With HSE06, we obtain for NaLiCa4Sb2O2 (Pmm2) a calculated energy gap of 1.6 eV. Calculations on YScO2(O2) (Cm) with r²SCAN yield a calculated energy gap of 4.1 eV. With r²SCAN, we obtain for Ca2ReO4(AsO4) (C2) a calculated energy gap of 2.6 eV. Calculations on BeCdAs4 (F222) with r²SCANh yield a calculated energy gap of 1.7 eV. With HSE06, we obtain for NaZnInMoN4 (Pc) a calculated energy gap of 2.8 eV. With DD-RSH-CAM with spin-orbit coupling, we obtain for NH4In8(PH4)I10 (P1) a calculated energy gap of 2.2 eV. With DD-RSH-CAM with spin-orbit coupling, we obtain for Sr2Sn2V4WMoO22 (P1) a calculated energy gap of 5.5 eV. With HSE06, we obtain for BaSnGeSbAs (P4_2) a calculated energy gap of 0.5 eV.